rhombohedral LN (space group R3c), point defect Sb_{Nb}
functional: r²SCAN
remark: this charge state isn't settled
dNN(Sb–O) at q = +4: 1.89 Å
off-centre displacement of the Sb atom at charge +4: 0.20 Å
dNN(Sb–O) at q = +3: 1.91 Å
off-centre displacement of the Sb atom at charge +3: 0.15 Å
dNN(Sb–O) at q = +1: 1.94 Å
off-centre displacement of the Sb atom at charge +1: 0.19 Å